* t-ZrO<sub>2</sub> (112) slab in vacuum (P42/nmc, 4 cation layers), pristine surface, indexed using lattice parameters 3.6, 3.6 and 5.2 Å: r²SCAN+rVV10 (remark: not checked against measurements; the film left that phase as it relaxed, and what it became depends on the search; the k-mesh can miss a band edge) ionisation potential averaged over the two faces 5.74 eV, electron affinity E<sub>vac</sub> − E<sub>C</sub> (avg. of both sides) 1.98 eV, computed E<sub>gap</sub> (counting any surface states) 3.75 eV